## Zr2Ti3Si4 (P21/c)
r2SCAN with the coupling to phonons results
Sommerfeld coefficient γ in r2SCAN, with any correction for spin-orbit coupling: 14.83 mJ/(mol K²)

## monoclinic Zr₅O₂ (C2/c, no. 15)
r2SCAN with the coupling to phonons results
Sommerfeld coefficient γ in r2SCAN, with any correction for spin-orbit coupling: 7.18 mJ/(mol K²)